{"formula": "Ru (ruthenium)", "sg": "P6₃/mmc", "case": "randomly distributed substitutional Ag on Ru sites, c = 6.2/100 per lattice site", "xc": "LDA on PBEsol geometries", "g(EF), electronic density of states per atom at the Fermi level [states/(eV atom)]": 0.83}
{"formula": "TiSi2", "sg": "Fddd", "case": "randomly placed F atoms on Si sites, 2.9 per 100 lattice sites, or 4% of the Si sites", "xc": "LDA on PBEsol geometries", "g(EF), electronic density of states per atom at the Fermi level [states/(eV atom)]": 0.38}
{"formula": "Cu", "sg": "Fm-3m", "case": "randomly placed Pt atoms on Cu sites, 12.0 per 100 lattice sites", "xc": "r2SCAN on PBEsol geometries", "g(EF), electronic density of states per atom at the Fermi level [states/(eV atom)]": 0.30}
{"formula": "CuAl2", "sg": "I4/mcm", "case": "randomly placed Mg atoms on Al sites, 2.9 per 100 lattice sites, or 4% of the Al sites", "xc": "LDA on PBEsol geometries", "g(EF), electronic density of states per atom at the Fermi level [states/(eV atom)]": 0.34}
{"formula": "HfSi₂ (hafnium disilicide)", "sg": "Cmcm", "case": "freestanding 2.43 nm thick membrane with (010) surface orientation, made, atomic layers: 16, termination: Si on Hf (both surfaces), as-cut outer layer spacing: 2.10 Å", "xc": "PBEsol + non-self-consistent spin-orbit coupling on rescaled r2SCAN geometries", "g(EF), electronic density of states per atom at the Fermi level [states/(eV atom)]": 0.294}
{"formula": "NiSi (nickel monosilicide)", "sg": "Pnma", "case": "freestanding 1.11 nm thick membrane with (001) surface orientation, made, 16 atomic planes, both surfaces ending in Si 0.59 Å above the adjacent Ni plane as cut, ordered Cl overlayer adsorbed on the upper surface at a coverage of 5.9 atoms nm⁻²", "xc": "RPBE on rescaled r2SCAN geometries", "DOS at EF per conductor atom [states/(eV atom)]": 0.406}
{"formula": "CoSi₂ (cobalt disilicide)", "sg": "Fm-3m", "case": "randomly distributed substitutional Al on Si sites, 5.8 defects per 100 lattice sites, i.e. 9% of the Si sublattice", "xc": "r2SCAN on PBEsol geometries", "g(EF), electronic density of states per atom at the Fermi level [states/(eV atom)]": 0.38}
{"formula": "Ta (tantalum)", "sg": "Im-3m", "case": "randomly distributed substitutional Ag on Ta sites, c = 6.0/100 per lattice site", "xc": "PBEsol", "g(EF), electronic density of states per atom at the Fermi level [states/(eV atom)]": 1.1}